DFT results

DFT-r2SCAN gives the Σ87 (11 -7 2)[11-2] symmetric tilt grain boundary in bcc W a r_void,max (void center to nearest nucleus) of 2.23 Å. DFT-r2SCAN gives the fcc Al Σ5 (110)/(7-10)[001] ATGB a r_void,max (void center to nearest nucleus) of 2.32 Å. DFT-r2SCAN gives fcc Ir Σ5 (310)[001] symmetric tilt grain boundary a r_void,max (void center to nearest nucleus) of 2.13 Å.